Q: What does GGA-PBEsol give for tetragonal Ru6FeW (P4/mmm, no. 123) (remark: not the ground state)?
A: The net moment is 0.00 μB/atom.

Task: estimate the SevenNet-l3i5 (machine-learned potential) result for hexagonal Al5FeY3 (P-62m, no. 189) (remark: not the ground state).
Answer: shear modulus (Hill average) 32.84 GPa, Young's modulus (Hill average) 85.14 GPa, elastic constant C11 100.5 GPa, elastic constant C12 50.33 GPa, elastic constant C13 53.48 GPa and elastic constant C33 112.2 GPa

Q: What does PBEsol+DMFT give for Mn2PtPdNi2 (P4/mmm) (at 4 GPa)?
A: The largest lasting moment of a d shell in the paramagnet is 3.744 μB and the largest instantaneous moment of a d shell is 3.862 μB.

Q: What does HSE06 give for polar orthorhombic hafnium(IV) oxide (Pca21, no. 29) (under uniaxial strain of -2.25% in the [001] direction)?
A: The lattice constant a is 5.268 Å, the lattice constant b is 5.062 Å, the lattice constant c is 4.948 Å, the density is 10.60 g/cm³, the mean distance to the nearest neighbour is 2.059 Å and the shortest distance from O to its first shell of neighbours is 2.034 Å.
Measurements on unstrained HfO2 (tetragonal, P42/nmc) find a density of 10.01 g/cm³ (theoretical density).

Q: What does HSE06+D3(BJ) give for trigonal La2GeBr2 (P-3m1, no. 164)?
A: The calculated smallest direct gap is 0.821 eV.

Q: What does GGA-PBEsol give for triclinic SnInCuTeSe3 (P1, no. 1) (under uniaxial strain of -1.2% in the [010] direction)?
A: The volume is 27.1 Å³/atom.

Task: estimate the MACE-MPA-0 (machine-learned potential) result for trigonal Sn2In7 (P-31m, no. 162) (remark: without LO-TO splitting).
Answer: top optical phonon 83 cm-1

Task: estimate the PET-OMat-S (machine-learned potential) result for trigonal SnFe2 (P-3m1, no. 164).
Answer: bulk modulus 91 GPa

Q: What does MACE-MPA-0 (machine-learned potential) give for ZrMn2Ga3 (P4/mmm) (remark: doubtful: it relaxed to a cell whose proportions differ from the given one's by over 8%)?
A: The shear modulus (Hill average) is 28.17 GPa, the Young's modulus (Hill average) is 76.48 GPa, the highest zone-centre vibration of the computed cell is 213.2 cm⁻¹, the Poisson's ratio (Hill average) is 0.357, the longitudinal speed of sound in a polycrystal is 4.170 km/s and the transverse speed of sound in a polycrystal is 1.963 km/s.

Q: What does GGA-PBEsol give for ε-triiron nitride?
A: The calculated band gap is 0.00 eV.

Q: What does r²SCAN+rVV10 give for orthorhombic Ga2S2ClI (Pmm2, no. 25)?
A: The mean electron mass is 0.90 m_e.

Task: estimate the SevenNet-l3i5 (machine-learned potential) result for trigonal AgAcTeO6 (P312, no. 149).
Answer: shear modulus (Hill average) 30.02 GPa, Young's modulus (Hill average) 82.19 GPa, elastic constant C11 165.8 GPa, elastic constant C12 112.0 GPa, elastic constant C13 74.27 GPa and elastic constant C33 120.2 GPa